Computed values

Q: What does DFT (LDA) give for MgCaSrSe3 [C2/c, monoclinic]?
A: The m_e* is 0.19 m_0.

Task: estimate the WC result for AuLaNaP [F-43m, cubic].
Answer: m_e* 0.15 m_0

Task: estimate the DFT-PBEsol result for HgCdPdRb2Cl8 [Cm, monoclinic] (remark: doubtful).
Answer: m_e* 2.45 m_0

Q: What does DFT-PBEsol give for AgMgCl3 [R-3, rhombohedral]?
A: The m_e* is 0.32 m_0.